Simulation summary

With PBEsol, we obtain for rhombohedral CdV₂SnO₆ (R3, rhombohedral) a net magnetization of 0.20 μB/atom.

Calculations on tetragonal Pb₄SnTe₅ (I4/mmm, tetragonal) with GFN1-xTB (tight binding) yield a bulk modulus of 97 GPa.

With PBEsol+D3, we obtain for a sheet of Sn4S5Se3 (+1.2% biaxial strain in its plane) a calculated E_gap of 0.96 eV.

With PBEsol, we obtain for rhombohedral NaLiTa₂O₆ (R32, rhombohedral) a direction-averaged hole mass m_h (harmonic mean) of 2.329 m0.

Calculations on CoGaF5 (Cmcm) with PBE+U yield a net magnetization of 0.00 μB/atom.

Calculations on rhombohedral CuAlTi₂O₆ (R3, rhombohedral) (-2.25% biaxial strain in the (0001) plane) with r²SCAN (remark: doubtful) yield a low-frequency dielectric constant of 24.1.

Calculations on AlBN2 (Pmm2) (at 6 GPa) with r²SCAN yield a m_e* of 0.62 m0.

Calculations on rhombohedral Zr₃Ge₃N₈ (R3, rhombohedral) with PBE yield a calculated E_gap of 1.13 eV.